Computed values

Calculations on the reaction O-H* + SiMe3(NMe2) → O-SiMe2(NMe2)* + CH4 (first ligand exchange) on amorphous SiO2 with 4.1 OH per nm² (1.45 nm² cell) with rev-vdW-DF2//r2SCAN+rVV10 (remark: not checked against measurements; one patch of a glass that a learned potential made) yield an adsorption energy before reaction, E(adsorbed) − E(separated) of -1.01 eV, a reaction energy from separated reactants to separated products of -1.75 eV, a reaction energy at the most stable site found, from separated reactants to separated products of -2.10 eV, a reaction energy ΔE, separated reactants → adsorbed products (before desorption) of -1.93 eV and a desorption energy E_des (gaseous product) of 0.18 eV. Calculations on the reaction SiCl2(g) + Cl* → SiCl3* (insertion in a surface bond) at a surface Si atom on chlorine-terminated Si(001)-2×1 surface, in-plane strain −3.0% (positive = tensile) (surface cell area 2.22 nm²) with rev-vdW-DF2//r2SCAN+rVV10 (remark: not checked against measurements) yield an adsorption energy before reaction, E(adsorbed) − E(separated) of -0.27 eV and an overall reaction energy, from the separated reactants to the product of -1.08 eV.